Computed values

| Compound | Space group | Functional | Result | expt. |
|---|---|---|---|---|
| Cu2Fe2Ge4O13 | P21/m | HSE | calculated band gap 3.7 eV | - |
| Tl2BeSnSe4 | I-4 | r²SCAN+rVV10 | ΔHf -0.5 eV/atom | - |
| monoclinic RuWSc₂C₃ | Cm, No. 8 | r²SCAN | Drude plasma frequency 2.81 eV; rms electron group velocity at EF 3.29 ×10⁵ m/s; resistivity–mean free path product (ρλ) 21.9 ×10⁻¹⁶ Ω m²; minimum unscreened plasma frequency 2.42 eV; maximum plasma frequency 3.03 eV; resistivity scaling figure of merit ρλ for the best axis 19.2 ×10⁻¹⁶ Ω m² | - |
| tetragonal SnTiIr₂ | I4/mmm, No. 139 | r²SCAN | imaginary part of the interband dielectric function at 3 eV 32; imaginary part of the interband dielectric function at 5 eV 11 | - |
| monoclinic Fe₆MnBa₇F₃₄ | C2/m, No. 12 | r²SCAN+U shifted to the HSE06 gap | refractive index (589 nm, 30° from c) 1.56; n (λ = 589 nm, E at 42° to a) 1.58; index of refraction along b at a wavelength of 589 nm 1.58 | - |
| monoclinic Si₃PH₉ | P2₁/c, No. 14 | HSE | calculated direct band gap 5.15 eV; calculated Eg (with SOC) 5.08 eV | - |
| monoclinic InK₂CsCl₄ | P2/m, No. 10 | r²SCAN+rVV10 | ΔHf -1.9 eV/atom | - |
| orthorhombic Zn₂Pt₃Mg₃ | Immm, No. 71 | r²SCAN | 11 component of the elastic stiffness tensor in Voigt notation 162 GPa; 12 component of the elastic stiffness tensor in Voigt notation 105 GPa; 13 component of the elastic stiffness tensor in Voigt notation 113 GPa; 22 component of the elastic stiffness tensor in Voigt notation 181 GPa; 23 component of the elastic stiffness tensor in Voigt notation 90.5 GPa; 33 component of the elastic stiffness tensor in Voigt notation 180 GPa | - |
| rhombohedral YLaTe₂ | R3m, No. 160 | r²SCAN+rVV10 | average La Bader charge 1.27 e; average Y Bader charge 1.69 e; average Te Bader charge -1.48 e | - |
| triclinic Na₂SO₄·8H₂O | P-1, No. 2 | r²SCAN+rVV10 shifted to the HSE06 gap | n (λ = 589 nm, E at 45° to a) 1.48; n (λ = 589 nm, E at 46° to a) 1.48; refractive index (589 nm, 38° from c) 1.49 | - |
| orthorhombic Zr₅Si₂P₂ | Cmce, No. 64 | r²SCAN | Zr 4d orbital occupancy per atom 3.2; mean energy of the filled zirconium 4d states measured from the Fermi level -2.47 eV; Si 3p orbital occupancy per atom 2.9; mean energy of the filled silicon 3p states measured from the Fermi level -3.33 eV; P 3p orbital occupancy per atom 3.8; mean energy of the filled phosphorus 3p states measured from the Fermi level -3.85 eV | - |
| monoclinic TaZnSr₂O₆ | C2/m, No. 12 | HSE | calculated energy gap for one spin direction 6.20 eV | - |
| V2CS | R-3m | r²SCAN | R at λ = 450 nm 43 %; R at λ = 550 nm 50 %; R at λ = 633 nm 51 %; R at λ = 650 nm 52 % | - |
| vaterite CaCO₃ | C2/c, No. 15 | r²SCAN | bulk/shear modulus ratio 2.81; P-wave velocity VP 6.31 km/s; transverse acoustic velocity 3.10 km/s; vm 3.48 km/s; ΘD 446 K; amorphous limit of the lattice thermal conductivity 1.3 W/mK | CaCO3 (R-3c): Debye temperature = 495 K (298 K, from elastic constants, sound velocities); CaCO3 (calcite, R-3c): longitudinal speed of sound = 6600 m/s (average velocity for the mineral), transverse speed of sound = 3.44 km/s (isotropic average) |
| monoclinic RuNiP₆ | C2/m, No. 12 | r²SCAN | electronic DOS at the Fermi energy 0.069 per eV per atom | - |
| Sr2MgNiIn6 | P-3m1 | r²SCAN | Ni 3d orbital occupancy per atom 9.0; mean energy of the filled nickel 3d states measured from the Fermi level -1.81 eV; In 5s orbital occupancy per atom 1.3; mean energy of the filled indium 5s states measured from the Fermi level -5.33 eV; In 5p orbital occupancy per atom 2.4; mean energy of the filled indium 5p states measured from the Fermi level -2.43 eV | - |
| triclinic CoCuTlCl₅ | P1, No. 1 | r²SCAN+U+rVV10 | ΔHf -0.9 eV/atom | - |
| MoRh5 | Cmmm | r²SCAN | shortest Mo–Rh bond length 2.64 angstrom; nearest-neighbour spacing d(Rh–Rh) 2.65 angstrom | - |
| rhombohedral ZrLaP₂ | R-3m, No. 166 | r²SCAN | 11 component of the elastic stiffness tensor in Voigt notation 179 GPa; 12 component of the elastic stiffness tensor in Voigt notation 51.8 GPa; 13 component of the elastic stiffness tensor in Voigt notation 76.4 GPa; 33 component of the elastic stiffness tensor in Voigt notation 180 GPa; 44 component of the elastic stiffness tensor in Voigt notation 87.1 GPa; 14 component of the elastic stiffness tensor in Voigt notation 28.9 GPa | - |
| triclinic V₃Zn₂O₈ | P1, No. 1 | r²SCAN+U | 44 component of the elastic stiffness tensor in Voigt notation 58.1 GPa; 55 component of the elastic stiffness tensor in Voigt notation 75.8 GPa; 66 component of the elastic stiffness tensor in Voigt notation 45.3 GPa; 14 component of the elastic stiffness tensor in Voigt notation 6.9 GPa; 15 component of the elastic stiffness tensor in Voigt notation -3.4 GPa; 16 component of the elastic stiffness tensor in Voigt notation -4.6 GPa | - |
| monoclinic Cu(NH₃)₅F₂·NH₃ | P2₁, No. 4 | r²SCAN+rVV10 | bulk/shear modulus ratio 3.05; P-wave velocity VP 4.57 km/s; transverse acoustic velocity 2.18 km/s; vm 2.45 km/s; ΘD 376 K; amorphous limit of the lattice thermal conductivity 1.3 W/mK | - |
| monoclinic InRu₂La₂ | C2/c, No. 15 | r²SCAN | CIELAB lightness 79; a* 0.00; b* 0.00; C* value in CIELAB color space 0.00 | - |
| orthorhombic BiSnCa | Cmcm, No. 63 | r²SCAN+rVV10 | Drude plasma frequency 5.70 eV; rms electron group velocity at EF 8.61 ×10⁵ m/s; resistivity–mean free path product (ρλ) 14.3 ×10⁻¹⁶ Ω m²; minimum unscreened plasma frequency 5.21 eV; maximum plasma frequency 6.54 eV; resistivity scaling figure of merit ρλ for the best axis 11.6 ×10⁻¹⁶ Ω m² | - |
| Na2BaUF8 | P1 | r²SCAN+U shifted to the HSE06 gap | long-wavelength limit of the optical refractive index n∞ 1.48; ion-clamped dielectric constant 2.19; refractive index at a wavelength of 589 nm 1.49; long-wavelength refractive-index anisotropy 0.026; birefringence (λ = 589 nm) 0.028; Abbe number 75 | - |